We ran LDA+U+SOC on the (001) facet of HoB12 (#225) (7.4 Å film) (remark: doubtful) and found that its density of states within about 0.2 eV of the Fermi level is 0.307 states/eV per atom. When CaMgYZn (#99) is calculated with DFT-r2SCAN, the density of states within about 0.2 eV of the Fermi level is 0.755 states/eV per atom and the mean Fermi velocity is 3.283 10⁵ m/s. We ran DFT-PBEsol on the (10-10) facet of Au5Cu (#189) (8.5 Å film) (remark: doubtful) and found that its density of states within about 0.2 eV of the Fermi level is 0.309 states/eV per atom. We ran DFT-HSE06 on the (10-10) facet of D019 Ni3Sn (4.5 Å film) and found that its density of states within about 0.2 eV of the Fermi level is 0.518 states/eV per atom. When the (101) facet of D1a MoNi4 (6.0 Å film) is calculated with AM05, the density of states within about 0.2 eV of the Fermi level is 1.295 states/eV per atom. We ran DFT-HSE06 on MgLa2Zn (#225) and found that its density of states within about 0.2 eV of the Fermi level is 0.819 states/eV per atom and its mean Fermi velocity is 3.919 10⁵ m/s. When the (110) facet of MgYPdAu (#216) (7.2 Å film) is calculated with DFT-PBEsol, the density of states within about 0.2 eV of the Fermi level is 0.619 states/eV per atom. We ran DFT-PBEsol on MnNiCu2 (#119) and found that its density of states within about 0.2 eV of the Fermi level is 0.431 states/eV per atom, its mean Fermi velocity is 5.055 10⁵ m/s, its spin polarisation near the Fermi level is -3.40 %, its shear modulus (Hill average) is 77.01 GPa, its Young's modulus (Hill average) is 201.0 GPa and its elastic constant C11 is 226.5 GPa. When the (11-20) surface of BaIrRhCu (R3m) (4.3 Å film) is calculated with DFT-HSE06, the density of states within about 0.2 eV of the Fermi level is 0.287 states/eV per atom, the spin polarisation near the Fermi level is -8.64 % and the largest spin moment on one atom is 0.727 μB. We ran DFT-PBEsol on the (11-20) facet of HfZrCSb (#164) (5.1 Å film) and found that its density of states within about 0.2 eV of the Fermi level is 0.586 states/eV per atom. We ran DFT-PBEsol on Hf3TaFe4 (#123) and found that its density of states within about 0.2 eV of the Fermi level is 0.585 states/eV per atom, its spin polarisation near the Fermi level is 59.52 % and its largest spin moment on one atom is 0.613 μB. We ran r²SCAN-L on the (11-20) facet of Pt2SnBi (#187) (10.6 Å film) (remark: doubtful) and found that its density of states within about 0.2 eV of the Fermi level is 0.456 states/eV per atom. When the (001) facet of Zr2RhAu6 (#12) (12.5 Å film) is calculated with HSE12s, the density of states within about 0.2 eV of the Fermi level is 0.441 states/eV per atom. We ran rMS-RPBEl on YAu4 (#12) and found that its density of states within about 0.2 eV of the Fermi level is 0.268 states/eV per atom. We ran PBEsol+SOC on the (11-20) facet of UPt (#166) (8.5 Å film) (remark: doubtful) and found that its density of states within about 0.2 eV of the Fermi level is 2.513 states/eV per atom, its largest spin moment on one atom is 1.468 μB and its largest orbital moment on one atom, in size is 1.200 μB. We ran DFT (LDA) on a (010) film of Zr2PtGe (about 8 Å thick (on the ordered crystal's own axes)) and found that its density of states within about 0.2 eV of the Fermi level is 0.768 states/eV per atom.